When SrMgSn$_{2}$O$_{6}$ (R$\bar{3}$) is calculated with r2SCAN, the crystallographic density D$_{x}$ is 5.70 g/cm^3, the formation energy with respect to competing phases is 64 meV atom⁻¹ and the atomization energy per atom is 5.02 eV per atom. When the (010) surface of Mo$_{3}$Sb$_{2}$O$_{12}$ (Pbcn) is calculated with r2SCAN, the specific surface energy is 0.20 J/m². When TiCrC$_{2}$ (P2$_{1}$/m) is calculated with r2SCAN, the formation enthalpy is -0.42 eV per atom. When the (001) surface of Ir$_{3}$Pd$_{13}$Sb$_{16}$ (P2/m) is calculated with RPBE, the DFT (RPBE) adsorption energy for H* is -0.17 eV, the DFT (RPBE) adsorption energy for S* is -0.10 eV and the DFT-RPBE ΔΔE_ads(H − S) is -0.07 eV. When manganese(II) diarsenate (P2$_{1}$/c) is calculated with HSE06, the calculated smallest valence-to-conduction band separation at the same k-point is 2.96 eV. When Pd7Al12 (Cm) is calculated with r2SCAN, the magnetization M is 0.00 μB per atom. When the (100) surface of Ti13Rh4Pt15N6 (Pm-3m) is calculated with r2SCAN, the specific surface energy is 2.07 J/m². We ran r2SCAN on Pb12Ti10NbTcO36 (Fmm2) and found that its formation enthalpy is -2.42 eV per atom.